Calculated properties

antipolar Pbca ZrO₂ (100) slab in vacuum (12 cation layers), indexing cell: 10.1 × 5.3 × 5.1 Å, adsorbates: none by r2SCAN on r2SCAN+rVV10 geometries (remark: not checked against measurements) → surface energy (mean of both faces) 1.88 J/m2, energy relative to the bulk monoclinic (P21/c) phase 301.1 meV per cation, energy of the crystal that it was cut from relative to the bulk monoclinic (P21/c) phase 39.8 meV per cation, magnitude of the difference between its faces' vacuum levels 0.01 eV
amorphous Al₂O₃ surface bearing 7.2 OH groups per nm², bis(ethylcyclopentadienyl)ruthenium adsorbed on a full inhibitor layer of bis(dimethylamino)dimethylsilane (bound by SiMe2(NMe2)2 + H* → SiC4H12N* + C2H7N; 1.8 per nm²), less one molecule per cell,, supercell area 1.11 nm², p_gas = 10 Pa by transition-state theory on rev-vdW-DF2//r2SCAN+rVV10 (remark: not checked against measurements; one patch of a glass that a learned potential made; the slab has a lower form; with estimated vibrations) → log10 of the equilibrium fractional coverage by the intact molecule, ignoring reactions (250 °C) -5.0
Ge [Fd3̄m, no. 227], stretched along [100] with all other stress components relaxed to a constant 8 GPa hydrostatic pressure, stress and strain in excess of their hydrostatic values by RPBE (remark: not checked against measurements; in r2SCAN an instability sets in before the peak) → ideal tensile strength (first peak of the true stress) 17.2 GPa, engineering tensile strain at the peak stress 22.5 %
anatase TiO₂ co-doped with 1 Ba substituting for Ti and 2 interstitial H per 16 formula units, most stable configuration found, fully relaxed cell, C2 symmetry, ideal anatase axes with a ≤ b by LDA (remark: not checked against measurements) → lattice constant a 3.719 Å, lattice constant b 3.719 Å, lattice constant c 10.157 Å, volume per formula unit 35.13 Å³, largest deviation of a cell angle from 90° 0.1 degrees
HfZrO₄ [Pc, no. 7], H at an interstitial site, polar orthorhombic phase, Hf and Zr in alternate (001) planes, charge 0, spin 1/2, about C1 symmetry, nucleus: Zr with 7 O at 2.03 to 2.29 Å, 3.55 Å from the atom with the most spin by r2SCAN on HSE06 geometries (remark: not checked against measurements; this charge is never the stable one) → quadrupole coupling eQVzz/h of ⁹¹Zr 20.9 MHz
amorphous indium gallium zinc oxide with an atomic ratio of In:Ga:Zn = 3:2:1, Zn atom (bonded to 4 O and 1 H; to 5 O without the defect; 1.99 Å from the defect) at an O vacancy holding one H (charge -1; as H on metal; the missing O was bonded to 2 In and 1 Zn; nearest metals In at 2.0 Å, Zn at 2.3 Å, In at 2.5 Å, Ga at 2.8 Å and Ga at 3.4 Å) by r2SCAN (remark: not checked against measurements; a learned potential made the glass; it may ionize in a larger cell; metals trap two of the electrons, and in HSE06 such forms are almost never as stable as charge +1; without the cell's charged background, about 0.2 eV higher per unit of positive charge; with the core hole its sign may differ) → initial-state Zn 1s binding-energy shift (relative to its element's mean in the defect-free film) 0.08 eV, initial-state Zn 1s binding-energy shift (relative to the same atom without the defect) 0.71 eV
HI* + Cl* → HCl* + I* on Mo(110) predosed to 8.9 Cl per nm², in-plane cell area 1.12 nm² by rev-vdW-DF2 → I-H distance in the transition state (breaking bond) 1.99 Å, H-Cl distance in the transition state (forming bond) 1.49 Å, magnitude of the transition state's imaginary frequency (rigid slab) 78 cm-1, net Bader charge on the adsorbate in the transition state -0.58 e, zero-point correction to the forward barrier -0.03 eV
TaN [P6̄m2, no. 187], WC structure, uniaxial tensile stress along [21̄1̄0] superimposed on a constant 2 GPa hydrostatic tension, stress and strain measured from the hydrostatically prestressed state by r2SCAN → transverse strain (perpendicular to the load and to [0001], at 30% tensile strain) -10.7 %
electron-induced heterolytic cleavage SnClI₂ → SnClI⁺ + I⁻ in the gas phase by CCSD(T)//ωB97X-D3(BJ) (remark: not checked against measurements) → thermochemical threshold energy at 0 K 7.13 eV
a-InGaZnO₄ obtained at a quenching rate of 270 K ps⁻¹, O atom (neighbours Ga at 1.90 Å (which has 3 O), Zn at 1.98 Å (4 O), Zn at 2.02 Å (4 O), In at 2.15 Å (5 O); 2.28 Å from the defect) at an O vacancy (charge +1; the missing O was bonded to 1 In and 2 Ga; nearest metals Ga at 1.5 Å, Ga at 1.7 Å, In at 2.4 Å, In at 3.4 Å and In at 3.7 Å) by HSE06 on r2SCAN geometries (remark: a learned potential made the glass; this form is never the stable one in HSE06) → net s spin on the atom (in its PAW sphere) 0.007 electrons, net p spin on the atom (in its PAW sphere) 0.066 electrons
bare Co(0001), reaction Mo(NMe2)4 → C8H23MoN4* + H* (by C-H scission; Mo(NMe2)4 = tetrakis(dimethylamido)molybdenum), 0.84 nm² cell, gas at 10 Pa by transition-state theory on optB88-vdW//r2SCAN+rVV10 (remark: r2SCAN+rVV10 missed its lab check on sticking probabilities; crowded by its periodic images; with estimated vibrations) → Arrhenius activation energy of the reaction from the adsorbed state (250 °C) 0.65 eV, log10 of the rate constant of the reaction from the adsorbed state in s⁻¹ (250 °C) 7.3, log10 of the reverse rate constant in s⁻¹ (250 °C) 2.3, log10 of the reaction probability per collision (250 °C) 0.0
reaction Co(iPr-amd)2* → Co(CH3CH(CH2)NC(CH3)NCH(CH3)CH3)(iPr-amd)* + H* on Al/Co-terminated CoAl(110), iPr-amd: N,N'-diisopropylacetamidinate by r2SCAN+rVV10//rev-vdW-DF2 (remark: the same calculation in rev-vdW-DF2 missed its lab check; the energy of spin polarization is rev-vdW-DF2's; the program warned about an electronic state; may be off by tenths of an eV, from the treatment of spin; may be bound too weakly, as this method favours another spin; may be too high, as its change with spin is borrowed; the slab's lower magnetic state isn't used) → activation barrier from the adsorbed reactant 0.13 eV
aqueous cleavage of the Sn-O bond of Sn(OH)3-OZn(OH)(H2O)2 (a cluster model of an oxide of In, Ga, Zn or Sn, such as IGZO or ITO) by HF2⁻, microsolvated by 3 additional H2O, etchant at 1 M, associative route (new group binds the metal first), not the lowest identified by r2SCAN-D4/SMD//B3LYP-D4 (remark: this method missed its lab check; the metal has fewer neighbors than in many solids, so may react far more easily than its film; the metal may hold too few waters; ωB97M-V's barriers on metals are below measured ones; forms with a further bridge, which can be much lower, were left out) → Gibbs energy barrier at 25 °C (largest rise from the reactants or any minimum reached first) 68.7 kJ/mol
amorphous Ga-Zn oxide (Ga:Zn = 1:5), O atom (neighbours Zn at 1.94 Å (which has 3 O), Zn at 1.96 Å (4 O), Zn at 1.97 Å (4 O), Zn at 2.06 Å (4 O); 3.21 Å from the defect) at an O vacancy (charge +1; the missing O was bonded to 4 Zn; nearest metals Zn at 1.8 Å, Zn at 2.0 Å, Zn at 2.2 Å, Zn at 2.7 Å and Zn at 3.6 Å) by HSE06 on r2SCAN geometries (remark: not checked against measurements; a learned potential made the glass; this form is never the stable one in HSE06) → isotropic ¹⁷O hyperfine coupling -37.4 MHz, principal ¹⁷O hyperfine value (smallest in size) -28.7 MHz, principal ¹⁷O hyperfine value (middle in size) -29.1 MHz, principal ¹⁷O hyperfine value (largest in size) -54.5 MHz
monoclinic HfO₂ [P2₁/c, no. 14], Li replacing Hf, total magnetic moment 1 μB for q = -2 and 0 μB for q = -3 by DD-r2SCAN (remark: one charge is never the lowest (negative U); such barriers missed their lab check, and real ones can be far lower) → classical capture barrier from the configuration-coordinate curves (electron capture at charge -2) 1.82 eV
hydroxylated rutile SnO2(110), with 4.7 terminal OH and 4.7 bridging OH per nm², band of the Sn-O stretch of OH bonded to Sn (mixed with the torsion of OH bonded to Sn; 6 modes per cell), 1.3 nm² cell by PBEsol (remark: not checked against measurements; rough, from few k-points) → infrared intensity (per cell, summed over both in-plane directions) 40 km/mol